Calculated properties

Formula	Case	Method	Remark	C_Q(²H) [MHz]	EFG asymmetry parameter η
a-InZnO (In:Zn = 1:5)	H atom (neighbours Zn at 1.68 Å (which has 3 O), In at 2.21 Å (5 O); nearest O at 2.59 and 2.86 Å) at an O vacancy holding one H (charge +1; as H on metal; the missing O was bonded to 2 In and 2 Zn; nearest metals Zn at 1.9 Å, In at 2.2 Å, In at 2.4 Å, Zn at 2.7 Å and Zn at 3.6 Å)	r²SCAN	such values missed their lab check, which had only other elements; a learned potential made the glass	0.049	0.31